triclinic K$_3$Co$_2$TaN$_4$ (P$\bar{1}$, triclinic) by r²SCAN => largest site-resolved magnetic moment 1.50 μ_B, J$_s$ 0.00 T, energetic preference for ferromagnetism over the lowest-lying alternative ordering -56 meV per magnetic atom
triclinic Ag$_7$Mn$_6$PoF$_{42}$ (P$\bar{1}$, triclinic) by r2SCAN+U => largest site-resolved magnetic moment 2.47 μ_B, J$_s$ 0.00 T, energetic preference for ferromagnetism over the lowest-lying alternative ordering -7 meV per magnetic atom
KBa11Mn23BP24 (Cm) by HSEsol (remark: the magnetic order is undecided) => largest site-resolved magnetic moment 4.03 μ_B, J$_s$ 0.05 T
Ni2Pd (P2/m) by r²SCAN => largest site-resolved magnetic moment 1.00 μ_B, J$_s$ 0.64 T, absolute value of the spin polarization at E$_F$ 65 %, energetic preference for ferromagnetism over the lowest-lying alternative ordering 14 meV per magnetic atom
orthorhombic Rb$_4$Gd$_2$MgHfO$_8$ (Cmcm, orthorhombic) by r2SCAN+rVV10 => largest site-resolved magnetic moment 6.84 μ_B, J$_s$ 0.00 T, energetic preference for ferromagnetism over the lowest-lying alternative ordering -2 meV per magnetic atom
Ti11Si6Te2 (Cmce) by r²SCAN (remark: the magnetic order is undecided) => largest site-resolved magnetic moment 0.18 μ_B, J$_s$ 0.00 T, absolute value of the spin polarization at E$_F$ 0.00 %, energetic preference for ferromagnetism over the lowest-lying alternative ordering -2 meV per magnetic atom
rhombohedral CaY$_7$Si$_8$Te$_{24}$ (R3, rhombohedral) by r2SCAN+rVV10 (remark: the magnetic order is undecided) => largest site-resolved magnetic moment 0.07 μ_B, J$_s$ 0.01 T, absolute value of the spin polarization at E$_F$ 91 %
EuHf3N5 (Cmcm) by r²SCAN (remark: the magnetic order is undecided) => largest site-resolved magnetic moment 6.10 μ_B, J$_s$ 0.61 T, absolute value of the spin polarization at E$_F$ 99 %, energetic preference for ferromagnetism over the lowest-lying alternative ordering 3 meV per magnetic atom
monoclinic MnTi$_7$O$_{16}$ (P2$_1$/m, monoclinic) by r²SCAN => largest site-resolved magnetic moment 2.47 μ_B, J$_s$ 0.00 T, energetic preference for ferromagnetism over the lowest-lying alternative ordering -1 meV per magnetic atom
monoclinic TbFeSi$_2$ (P2$_1$/m, monoclinic) by r²SCAN (remark: 4f moments left out) => largest site-resolved magnetic moment 0.94 μ_B, J$_s$ 0.00 T, absolute value of the spin polarization at E$_F$ 0.00 %, energetic preference for ferromagnetism over the lowest-lying alternative ordering -6 meV per magnetic atom
tetragonal Ta$_5$Cr$_2$C$_5$ (I4/mmm, tetragonal) by r²SCAN => largest site-resolved magnetic moment 1.81 μ_B, J$_s$ 0.00 T, absolute value of the spin polarization at E$_F$ 0.00 %, energetic preference for ferromagnetism over the lowest-lying alternative ordering -124 meV per magnetic atom
tetragonal Ti$_{10}$V$_2$Mo$_4$N$_{15}$ (I4/mmm, tetragonal) by r²SCAN => largest site-resolved magnetic moment 1.07 μ_B, J$_s$ 0.04 T, absolute value of the spin polarization at E$_F$ 6 %, energetic preference for ferromagnetism over the lowest-lying alternative ordering 16 meV per magnetic atom
hexagonal Nb$_2$MoB$_6$ (P6/mmm, hexagonal) by r²SCAN (remark: the magnetic order is undecided) => largest site-resolved magnetic moment 0.34 μ_B, J$_s$ 0.00 T, absolute value of the spin polarization at E$_F$ 0.00 %, energetic preference for ferromagnetism over the lowest-lying alternative ordering -3 meV per magnetic atom
Ta2CoAl3 (R-3m) by r²SCAN => largest site-resolved magnetic moment 1.16 μ_B, J$_s$ 0.00 T, absolute value of the spin polarization at E$_F$ 0.00 %, energetic preference for ferromagnetism over the lowest-lying alternative ordering -48.4 meV per magnetic atom
Ni13FeO14 (P-1) by r2SCAN+U => largest site-resolved magnetic moment 3.40 μ_B, J$_s$ 0.00 T, energetic preference for ferromagnetism over the lowest-lying alternative ordering -105 meV per magnetic atom
Zn16Hf15WO48 (R3) by HSE06 (remark: the magnetic order is undecided) => largest site-resolved magnetic moment 0.94 μ_B, J$_s$ 0.03 T
triclinic GdIn$_{17}$As$_6$Se$_{36}$ (P1, triclinic) by r2SCAN+rVV10 (remark: the magnetic order is undecided) => largest site-resolved magnetic moment 6.98 μ_B
orthorhombic Zr$_3$Nb$_2$MnGe$_3$ (Immm, orthorhombic) by r²SCAN => largest site-resolved magnetic moment 3.50 μ_B, J$_s$ 0.02 T, absolute value of the spin polarization at E$_F$ 1 %, energetic preference for ferromagnetism over the lowest-lying alternative ordering -97 meV per magnetic atom
rhombohedral Sr$_3$IrO$_6$ (R$\bar{3}$c, rhombohedral) by r²SCAN => largest site-resolved magnetic moment 1.14 μ_B, J$_s$ 0.00 T, energetic preference for ferromagnetism over the lowest-lying alternative ordering -34 meV per magnetic atom
hexagonal Mn$_2$AlB (P$\bar{6}$m2, hexagonal) by r²SCAN => largest site-resolved magnetic moment 2.46 μ_B, J$_s$ 0.00 T, absolute value of the spin polarization at E$_F$ 0.00 %, energetic preference for ferromagnetism over the lowest-lying alternative ordering -32.4 meV per magnetic atom
Cu5O3 (P-3m1) by r²SCAN => largest site-resolved magnetic moment 0.17 μ_B, J$_s$ 0.11 T, absolute value of the spin polarization at E$_F$ 92 %, energetic preference for ferromagnetism over the lowest-lying alternative ordering 7 meV per magnetic atom
orthorhombic GdRu$_2$Si (Cmcm, orthorhombic) by r²SCAN (remark: the magnetic order is undecided) => largest site-resolved magnetic moment 7.07 μ_B, J$_s$ 0.00 T, absolute value of the spin polarization at E$_F$ 0.00 %, energetic preference for ferromagnetism over the lowest-lying alternative ordering -3 meV per magnetic atom
monoclinic Bi$_{24}$Cu$_7$MnO$_{48}$ (C2, monoclinic) by r2SCAN+U (remark: the magnetic order is undecided) => largest site-resolved magnetic moment 3.20 μ_B, J$_s$ 0.04 T, energetic preference for ferromagnetism over the lowest-lying alternative ordering 0.0 meV per magnetic atom
tetragonal CeMnSi (P4/nmm, tetragonal) by r²SCAN => largest site-resolved magnetic moment 3.60 μ_B, J$_s$ 0.00 T, absolute value of the spin polarization at E$_F$ 0.00 %